Calculated properties

compound	case	functional	remark	core-level Ru 3d5/2 binding-energy shift (relative to the substrate's own line) [eV]
bare RuAl(110)	surface Ru atom (bonded to 6 Al and 4 Ru, and to C and Al of the adsorbate; 0.2 Å above the adsorbate-free surface's top heavy atom) beside intact adsorbed AlMe2(OiPr), coverage 1.00 per nm²	PBEsol ΔSCF on r²SCAN+rVV10 geometries	its lab check passed, but had no case like this; at best metastable, as a reacted form is lower	0.17